Calculated properties

In1 Se1, 2D form, +0.8% uniaxial strain along a shortest lattice vector; PBEsol+D3(BJ); ionization potential 6.05 eV
Bi1 Ge1 Sb1 Te4, 2D form; HSE06 hybrid DFT (remark: doubtful); ionization potential 5.45 eV
ordered SnSe₀.₅Te₀.₅, 2D form, +2% biaxial strain in its plane; vdW-DF3-opt2; ionization potential 4.72 eV
TiS2, sheet, +2% biaxial strain in its plane; DFT (PBEsol); ionization potential 5.82 eV
Hf1 S2, 2D form; rev-vdW-DF2; ionization potential 6.66 eV
Sn2HfS6, sheet, on the lattice of Sn2PtS6; DFT (PBEsol); ionization potential 6.55 eV
Ga4TeSeS2, sheet, +0.75% uniaxial strain along a shortest lattice vector; HSE06+D3(BJ) (remark: doubtful); ionization potential 6.11 eV
Bi2 Ge2 Se5, 2D form; TPSS; ionization potential 5.61 eV
Sb3 Sc1 Se4 Te2, 2D form, +1% uniaxial strain in its plane, at right angles to a shortest lattice vector; DFT (PBEsol) (remark: doubtful); ionization potential 5.59 eV
Ge4Se3Te, sheet; DFT (PBEsol); ionization potential 4.23 eV
USbAsO6, sheet, +1% biaxial strain in its plane; r2SCAN meta-GGA (remark: doubtful); ionization potential 6.57 eV
Hf3 S4 Se1 Te1, 2D form; DFT-LDA; ionization potential 5.78 eV
ordered In₀.₇₅Ga₀.₂₅Te, 2D form, +0.75% uniaxial strain along a shortest lattice vector; rSCAN (remark: doubtful); ionization potential 5.67 eV
Br3 In2 P3 Si2, 2D form; r2SCAN meta-GGA (remark: doubtful); ionization potential 6.04 eV
Cr1 O6 W1, 2D form, on the lattice of WMoO6; DFT (PBEsol) (remark: doubtful); ionization potential 8.93 eV
B2 N1 Sb1, 2D form, +2.25% biaxial strain in its plane; r2SCAN meta-GGA; ionization potential 4.76 eV